Simulation summary

1. LiHgRhF6 (space group P-31c): r2SCAN volume 12.8 Å³ per atom
2. Y2NiAlSi (space group Imm2): r2SCAN unscreened plasma energy of free electrons 3.43 eV, least unscreened plasma energy over polarisations 2.04 eV, lowest plasmon 14.62 eV, plasmonic quality −ε1/ε2 at 633 nm 0.24, sunlight absorbed by an opaque piece 43 %, daylight through a 10 nm film 32 %
3. ScZrP (space group P-62m): r2SCAN volume 18.2 Å³ per atom
4. ordered Rb0.5K0.5S (space group P-62m): HSE06 calculated least direct gap 2.83 eV, calculated band gap with spin-orbit coupling 2.63 eV
5. Fr6SnBr8 (space group R-3): r²SCAN+rVV10 volume 44.8 Å³ per atom
6. C20H6F10N2 (space group P-1): r²SCAN+rVV10 bulk over shear modulus 2.43, longitudinal sound speed 3.58 km/s, transverse sound speed 1.85 km/s, mean sound speed 2.07 km/s, Debye temperature 282 K, minimum lattice thermal conductivity 0.85 W/(m K)
7. MoFeSb (space group F-43m): r2SCAN absorption of a small sphere in water (400 to 700 nm) 9.2 μm²/μm³, absorption of a small sphere in water (700 to 1350 nm) 2.3 μm²/μm³
8. Mg4ZnGa2 (space group R-3m): r2SCAN nearest neighbours (Mg–Ga) 2.78 Å, nearest neighbours (Mg–Zn) 2.84 Å
9. AlSn4Se6 (space group P1): r²SCAN+rVV10 volume 30.6 Å³ per atom
10. ordered HgTe0.5Se0.5 (space group R3m): r²SCAN+rVV10 nearest neighbours (Hg–Se) 2.65 Å, nearest neighbours (Hg–Te) 2.79 Å
11. La3Au3In8 (space group C2/m): r2SCAN volume 25.0 Å³ per atom
12. scheelite-type barium tungstate: HSE06 calculated band gap 6.34 eV